Calculated properties

| Crystal | Symmetry | Theory | Result |
|---|---|---|---|
| Ba2Cu2S3 | C2/m | r2SCAN+rVV10 | gap slope with pressure -60.9 meV/GPa; calculated gap slope with log volume 2.97 eV; calculated least direct gap slope with log volume -0.22 eV; hydrostatic bulk modulus 48.8 GPa |
| rhombohedral K2TiB2O6 | R-3m, no. 166 | r²SCAN | gap slope with pressure 15.5 meV/GPa; calculated gap slope with log volume -1.07 eV; calculated least direct gap slope with log volume -1.07 eV; hydrostatic bulk modulus 69.2 GPa |
| trigonal sodium chromium chloride Na3CrCl6 | P-31c, no. 163 | r2SCAN+U | gap slope with pressure 5.4 meV/GPa; calculated gap slope with log volume -0.12 eV; calculated least direct gap slope with log volume -0.16 eV; log moment slope with log volume 0.06; hydrostatic bulk modulus 22.5 GPa |
| CaAg6F8 | R-3 | r²SCAN | gap slope with pressure 9.3 meV/GPa; calculated gap slope with log volume -0.43 eV; calculated least direct gap slope with log volume -0.56 eV; hydrostatic bulk modulus 45.8 GPa |
| trigonal calcium rhodium fluoride CaRhF6 | P312, no. 149 | r²SCAN | gap slope with pressure -4.8 meV/GPa; calculated gap slope with log volume 0.21 eV; calculated least direct gap slope with log volume 0.23 eV; log moment slope with log volume 0.04; hydrostatic bulk modulus 44.6 GPa |
| monoclinic C7H7BrN2O | P21, no. 4 | r2SCAN+rVV10 | gap slope with pressure -142 meV/GPa; calculated gap slope with log volume 2.00 eV; calculated least direct gap slope with log volume 1.18 eV; hydrostatic bulk modulus 14.1 GPa |
| tetragonal chromium vanadium oxide CrV2O4 | I41/a, no. 88 | r2SCAN+U | gap slope with pressure -3.7 meV/GPa; calculated gap slope with log volume 0.53 eV; calculated least direct gap slope with log volume 0.11 eV; log moment slope with log volume 0.06; hydrostatic bulk modulus 143 GPa |
| triclinic bismuth iron gallium oxide Bi2FeGaO6 | P1, no. 1 | r2SCAN+U | gap slope with pressure -19.4 meV/GPa; calculated gap slope with log volume 1.45 eV; calculated least direct gap slope with log volume 1.45 eV; log moment slope with log volume 0.07; hydrostatic bulk modulus 74.8 GPa |
| CrTiTaO6 | P42nm | r2SCAN+U | gap slope with pressure -6.8 meV/GPa; calculated gap slope with log volume 1.60 eV; calculated least direct gap slope with log volume 1.45 eV; log moment slope with log volume 0.22; hydrostatic bulk modulus 234 GPa |
| monoclinic C12H9N2O5PV | P21/m, no. 11 | r2SCAN+rVV10 | gap slope with pressure 24.0 meV/GPa; calculated gap slope with log volume -0.56 eV; calculated least direct gap slope with log volume -0.56 eV; hydrostatic bulk modulus 23.6 GPa |
| rhombohedral zirconium niobium oxide ZrNb3O6 | R-3, no. 148 | r²SCAN | gap slope with pressure -9.9 meV/GPa; calculated gap slope with log volume 1.46 eV; hydrostatic bulk modulus 147 GPa |
| monoclinic tin phosphide SnP7 | P21/c, no. 14 | r²SCAN | gap slope with pressure -67.2 meV/GPa; calculated gap slope with log volume 1.94 eV; calculated least direct gap slope with log volume 2.66 eV; hydrostatic bulk modulus 29.0 GPa |